DFT results

According to r2SCAN+rVV10 on rev-vdW-DF2 geometries, an ordered monolayer of the thiol C12H23F3S (R-SH → RS* + ½ H2, R = 12,12,12-trifluorododecyl) on bare Ni(111) substrate (3.21 molecules per nm², 1 per cell) (remark: not checked against measurements; uncertain by about 0.2 μB) has a m$_{spin}$(coated FM slab) − m$_{spin}$(uncoated FM slab) of -0.4 μB per molecule.

According to BEEF-vdW on rev-vdW-DF2 geometries, an ordered monolayer of the carboxylic acid C7HF5O2 (R-COOH → RCOO* + ½ H2, R = pentafluorophenyl) on bare Co(0001) substrate (2.72 molecules per nm², 1 per cell) (remark: not checked against measurements; uncertain by about 0.2 μB) has a m$_{spin}$(coated FM slab) − m$_{spin}$(uncoated FM slab) of 0.0 μB per molecule.